Calculated properties

Compound  Space group  Functional  Remark  Enthalpy of formation [eV per atom]
Cd6SeTe5  Pmm2  r2SCAN+rVV10  -  -0.54
tetragonal CuSc4Mg3  P4/mmm, no. 123  DFT-HSE06  -  -0.10
GaPOSe2S  P1  DFT (LDA)  -  -0.79
rhombohedral PbSrF4  R-3m, no. 166  PET-MAD-S 1.6 (machine-learned potential)  -  -3.44
rhombohedral Al2In2Sb3As  R3m, no. 160  DFT-HSE06  doubtful: it includes the strain energy of another functional's geometry  -0.29
YTiF6  Fm-3m  DFT-PBEsol  -  -3.69
H4SnAs2F2  C2/m  rVV10  -  -0.55
tetragonal Cd2RuHf3  P4/mmm, no. 123  PET-OMat-S (machine-learned potential)  -  -0.22
Ti2TaNi  P4/mmm  DFT-HSE06  -  -0.16
Mg3PtZn3Ge2  P-62m  r2SCAN+rVV10  -  -0.32
tetragonal GaInBa6O10  I-42m, no. 121  rev-vdW-DF2  doubtful: it includes the strain energy of another functional's geometry  -2.42
trigonal Pd9FeHf2  P-3m1, no. 164  DFT-HSE06  not the ground state  -0.83
cubic RhTiP  F-43m, no. 216  DFT-HSE06  doubtful: it includes the strain energy of another functional's geometry  -1.22
LuPt3B  P4mm  r2SCAN+D3(BJ)-ATM  -  -0.98
monoclinic AlCa2F8  C2/m, no. 12  r2SCAN+D3(BJ)  -  -3.67
KAgZn3S4  Cm  DFT-HSE06  -  -0.85
PtPd5  P-6m2  DFT-HSE06  doubtful: it includes the strain energy of another functional's geometry  0.04
tetragonal CaFr2Cl4  I4/mmm, no. 139  LDA+SOC  doubtful: it includes the strain energy of another functional's geometry  -2.33
monoclinic AlZnSiN3  P21, no. 4  optB88-vdW  doubtful: it includes the strain energy of another functional's geometry  -1.21
Ba2LaAu  P4/mmm  DFT-HSE06  -  -0.21
monoclinic ordered InAs0.5P0.5  Cm, no. 8  DFT-HSE06  -  -0.34
NaIn2I2Cl  C2/c  WC  doubtful: it includes the strain energy of another functional's geometry  -0.93
Zn2OS  Pmmn  RPA@r2SCAN  -  -1.20
orthorhombic AgCaAsO4  Cmcm, no. 63  DFT (LDA)  doubtful: it includes the strain energy of another functional's geometry  -1.93
tetragonal VTaSi2P2  P4mm, no. 99  PET-OMat-S (machine-learned potential)  -  -0.57
cubic BiNi4Dy4Sb3  P-43m, no. 215  PET-OMat-S (machine-learned potential)  -  -0.84
TiAgZnAl  F-43m  AM05  -  -0.10
Eu4AgAs  Cmmm  r2SCAN+D3(BJ)  -  -0.64
MgRhPtAu  Pmmm  SCAN  doubtful: it includes the strain energy of another functional's geometry  -0.45
hexagonal Mo3VN4  P-6m2, no. 187  SOGGA11  doubtful: it includes the strain energy of another functional's geometry  -0.65
orthorhombic AlGa3Sb3N  Pmm2, no. 25  DFT (LDA)  doubtful: it includes the strain energy of another functional's geometry  -0.13
monoclinic Al4N3P  Cm, no. 8  RPA@r2SCAN  -  -1.16